{"compound": "a regular Si-N bond near the interface of Si3N4 on the polar faces of Al0.25Ga0.75N", "system": "1.1 Å into the amorphous Si3N4 from interface 2, the N face, (000-1), of Al0.25Ga0.75N against Si3N4, total charge 0, reaction: among the atoms of Si-N + a free H atom, a step that forms N-H", "method": "hybrid DFT (HSE06)", "remark": "one path at one site in one model; an end point may not be fully relaxed; the start is hardly a minimum; not checked against measurements", "E_IS relative to neutral site + free H atom [eV]": -0.17}
{"compound": "O vacancy near the interface of SiO2 on the polar faces of 4H-SiC", "system": "3.5 Å into the amorphous SiO2 from interface 1, the Si face, (0001), of 4H-SiC against SiO2, total charge 0, reaction: Si-Si + a free H atom → Si• + H-Si, or a bridge of H", "method": "r2SCAN+rVV10", "remark": "one path at one site in one model; the start is hardly a minimum; the reactants have a lower arrangement; not checked against measurements", "E_IS relative to neutral site + free H atom [eV]": 0.16}